First-principles data

orthorhombic MgGa2SnN4 (Pmm2), -1.2% strain applied along the [010] axis by DD-RSH-CAM => calculated energy gap 1.9 eV
CsCl-type ThBi by optB86b-vdW => calculated energy gap 0.0 eV
triclinic Cd2SiGeP3Bi (P1) by DFT-HSE06 => calculated energy gap 1.0 eV
rhombohedral ScSiSe3 (R-3) by HSE06+D3 => calculated energy gap 2.1 eV
triclinic HfPtS4 (P1), pressure: 3 GPa by HSE06+D3(BJ) => calculated energy gap 1.4 eV
rhombohedral Sc2CI2 (R-3m), C2/m before relaxation by HSEsol => calculated energy gap 0.6 eV
rhombohedral In5BAlP7 (R3m) by DFT-PBEsol => calculated energy gap 0.0 eV
ZrHg2Sb (I-4m2) by HSEsol => calculated energy gap 0.0 eV
cubic RhCo3C (Pm-3m) by DFT-PBEsol => calculated energy gap 0.0 eV
Br (C2/m) by rVV10 => calculated energy gap 0.0 eV
cubic FeCo3 (Pm-3m), using the TiCo3 cell parameters by DFT-HSE06 => calculated energy gap 0.0 eV
tetragonal CuZnHgBSe4 (I-4), -0.5% strain applied along the [100] axis by DFT-HSE06 => calculated energy gap 1.3 eV
cubic Mn2Co21B6 (Fm-3m), -0.75% biaxial strain parallel to (001) by PBEsol+DMFT => calculated energy gap 0.0 eV
rhombohedral Cd4Se3Te (R3m) by GW (G₀W₀@r2SCAN) => calculated energy gap 1.0 eV
Sc4Co2NiZn (R-3m), +1.5% uniaxial strain along [1-100] by DFT-HSE06 => calculated energy gap 0.0 eV
W5MoN6 (P3m1) by HISS+SOC => calculated energy gap 0.0 eV